DFT results

## amorphous InGaZnO4, O atom (bonded to 2 In, 1 Ga and 1 Zn; to 3 In and 1 Zn without the defect; 3.08 Å from the defect) at interstitial H (charge -1; as a hydroxyl; nearest metals Zn at 2.4 Å, Ga at 2.7 Å, In at 2.8 Å, In at 2.9 Å and Zn at 3.3 Å)
DFT-r2SCAN results
remark: such values missed their lab check; a learned potential made the glass; metals trap two of the electrons, and in HSE06 such forms are almost never as stable as charge +1; includes a lasting rearrangement of the glass
¹⁷O quadrupole coupling constant (C_Q): 4.46 MHz
EFG asymmetry parameter η: 0.16

## amorphous oxide of In and Ga in the atomic ratio 1:2, O atom (neighbours Ga at 1.83 Å (which has 4 O), Ga at 1.98 Å (4 O), In at 2.08 Å (6 O); 3.77 Å from the defect) at interstitial H (charge -1; as H on metal; nearest metals Ga at 1.8 Å, In at 1.9 Å, In at 2.7 Å, Ga at 2.9 Å and Ga at 3.4 Å)
HSE06 on r2SCAN geometries results
remark: such values missed their lab check; a learned potential made the glass; usually not the lowest form at this charge
¹⁷O quadrupole coupling constant (C_Q): 5.66 MHz
EFG asymmetry parameter η: 0.72

## amorphous In-Ga-Zn-O (In:Ga:Zn = 5:1:6), O atom (bonded to 3 In and 1 Zn at 2.08 to 2.27 Å), sample 3, generated by quenching, no defect introduced
DFT-r2SCAN results
remark: such values missed their lab check; a learned potential made the glass
¹⁷O quadrupole coupling constant (C_Q): 1.99 MHz
EFG asymmetry parameter η: 0.21

## amorphous oxide of In and Zn in the atomic ratio 1:3, O atom (bonded to 2 In and 2 Zn; 3.89 Å from the defect) at interstitial H (charge +1; as a hydroxyl; nearest metals Zn at 2.3 Å, Zn at 2.4 Å, Zn at 2.5 Å, Zn at 2.6 Å and Zn at 2.7 Å)
HSE06 on r2SCAN geometries results
remark: such values missed their lab check; a learned potential made the glass
¹⁷O quadrupole coupling constant (C_Q): 2.58 MHz

## amorphous In-Ga-Zn oxide (In:Ga:Zn = 4:2:3), O atom (bonded to 2 In and 1 Zn; 3.08 Å from the defect) at interstitial H (charge -1; as H on metal; nearest metals In at 1.9 Å, Ga at 2.0 Å, Ga at 2.1 Å, Ga at 2.8 Å and Zn at 3.4 Å)
DFT-r2SCAN results
remark: such values missed their lab check; a learned potential made the glass; usually not the lowest form at this charge
¹⁷O quadrupole coupling constant (C_Q): 4.79 MHz
EFG asymmetry parameter η: 0.67

## amorphous In2O3, O atom (bonded to 3 In at 2.07 to 2.13 Å) (the higher in coupling of 2 such), defect-free, quenched sample 2
DFT-r2SCAN results
remark: such values missed their lab check; a learned potential made the glass
¹⁷O quadrupole coupling constant (C_Q): 5.75 MHz
EFG asymmetry parameter η: 0.25

## amorphous In-Ga-Zn oxide (In:Ga:Zn = 2:1:3), O atom (bonded to 4 Zn at 1.92 to 2.00 Å), defect-free, quenched sample 2
HSE06 on r2SCAN geometries results
remark: such values missed their lab check; a learned potential made the glass
¹⁷O quadrupole coupling constant (C_Q): 2.16 MHz

## amorphous In-Ga-Zn oxide (In:Ga:Zn = 2:2:1), O atom (bonded to 2 Ga and 1 Zn; 3.12 Å from the defect) at interstitial H (charge +1; as a hydroxyl; nearest metals Ga at 2.3 Å, Ga at 2.5 Å, Ga at 2.6 Å, In at 2.7 Å and In at 3.5 Å)
HSE06 on r2SCAN geometries results
remark: such values missed their lab check; a learned potential made the glass; includes a lasting rearrangement of the glass; the sign means little, as η is near 1
¹⁷O quadrupole coupling constant (C_Q): 4.54 MHz